DFT results

Calculations on the etch step (*Ge)(*GeF)2GeF + HCl(g) → (*Ge)(*GeF)GeClF + *GeHF (HCl breaking the Ge-Ge chain bond) on Ge(110), with one F on each top Ge atom (1.36 nm² cell) with HSE06-D3(BJ)//r2SCAN+rVV10 (remark: r2SCAN+rVV10 missed its lab check on barriers) yield an activation barrier (from the adsorbed state) of 1.97 eV, a transition-state energy (relative to the separated reactants) of 1.69 eV, a reverse barrier of 1.12 eV and an overall barrier (largest rise from any state to a later one) of 1.97 eV.
Calculations on Hf on Al's site next to Si on Al's site in alpha-Al2O3 (space group R-3c) (charge -1, spin 1/2, about C3 symmetry, nucleus: O with 4 Al at 1.86 to 1.98 Å, 3.0 Å from the atom with the most spin, mean of 3 alike) with DD-PBE0 on HSE06 geometries (remark: this charge is never the stable one) yield an isotropic ¹⁷O hyperfine coupling a of -33.0 MHz, an axial ¹⁷O hyperfine coupling b (A∥ = a + 2b) of -3.54 MHz, a quadrupole coupling eQVzz/h of ¹⁷O of 2.36 MHz and a net spin on the atom (in its Voronoi cell) of 0.042 electrons.
Calculations on an In atom (bonded to 5 O; to 6 O without the defect; 2.54 Å from the defect) at an O vacancy (charge +2; the missing O was bonded to 3 In and 1 Ga; nearest metals In at 2.4 Å, In at 2.4 Å, In at 2.5 Å, Ga at 2.6 Å and Ga at 2.6 Å) in amorphous multicomponent oxide with In, Ga and Zn cations in a mole ratio of 2:3:1 with DFT-r2SCAN (remark: not checked against measurements; a learned potential made the glass; includes a lasting rearrangement of the glass; without the cell's charged background, about 0.2 eV higher per unit of positive charge; with the core hole its sign may differ) yield an initial-state In 1s binding-energy shift (relative to its element's mean in the defect-free film) of 0.43 eV and an initial-state In 1s binding-energy shift (relative to the same atom without the defect) of 0.34 eV.
Calculations on an ordered monolayer of the thiol C18H38S (R-SH → RS* + H*, R = octadecyl, H* on a surface anion) on bare MgO(100) (3.25 molecules per nm², 2 per cell) with optB88-vdW on rev-vdW-DF2 geometries (remark: this kind of calculation missed its lab check; such changes were mostly too negative; protons moved, so the layer isn't quite the equation's product) yield a change in work function on coating (the step in the vacuum level, with no band bending) of 0.58 eV.
With DFT-r2SCAN, we obtain for an Al-for-Ga substitution complexed with an Al-for-Ga substitution (Al$_\text{Ga}$–Al$_\text{Ga}$) in beta-gallium(III) oxide (charge 0, on the Ga site with 6 O at 1.94 to 2.08 Å) (remark: such values missed their lab check) an initial-state O 1s binding-energy shift from the perfect crystal (mean over 2 atoms 1.3 Å from the defect's centre) of -0.21 eV, an initial-state O 1s binding-energy shift from the perfect crystal (mean over 2 atoms 2.3 Å from the defect's centre) of -0.18 eV, an initial-state O 1s binding-energy shift from the perfect crystal (mean over 2 atoms 2.5 Å from the defect's centre) of -0.06 eV and an initial-state O 1s binding-energy shift from the perfect crystal (mean over 4 atoms 3.1 Å from the defect's centre) of -0.14 eV.
With DFT-r2SCAN, we obtain for vacancy-mediated migration of Rh in Re (rhenium) (space group P6$_3$/mmc, no. 194) (on Re's site, paired with a vacancy of Re) a Bader charge of Rh (in the lowest state) of -0.48 e, a magnetic moment of Rh (in the lowest state) of 0 μB, a relaxation volume (in the lowest state) of -5.9 Å³ and a shortest Rh-Re distance (in the lowest state) of 2.68 Å.
With r2SCAN+rVV10, we obtain for the band of the N-C stretch of CH2 bonded to C and N (mixed with the N-C stretch of CH3 bonded to N; the higher in wavenumber of 2 such; 2 modes per cell) at the reacting site after the step O-H* + Hf(NEtMe)4 → O-Hf(NEtMe)3* + HNEtMe on Si(100)-(2×1):H,OH (one of each per dimer, OH at the same end of every dimer in a row) (1.2 nm² cell) (remark: the product may have lower forms) a harmonic wavenumber (intensity-weighted mean) of 1168 cm-1.
Calculations on polar Pca2₁ ZrO$_2$ containing In on 6.25% of cation sites together with compensating O-site vacancies on 1.56% of O sites (clamped to the polar phase's (111) plane at +2% biaxial strain, in its own lowest orientation, one quasi-random Zr30In2O63 cell) with DFT (LDA) (remark: not checked against measurements) yield an energy relative to the polar Pca21 film of 0.0 meV per formula unit.